{"formula": "Al3Sc", "sg": "Pm-3m, #221", "case": "freestanding 1.89 nm (111) film, slab of 8 atomic layers, ordered N adlayer (3.5 atoms/nm²) on the top surface", "xc": "DFT (r2SCAN)", "adsorbate height h_N measured from the film's topmost atom [angstrom]": 0.62, "shortest N–Al adsorbate–substrate distance [angstrom]": 1.82, "shortest N–Sc adsorbate–substrate distance [angstrom]": 1.98}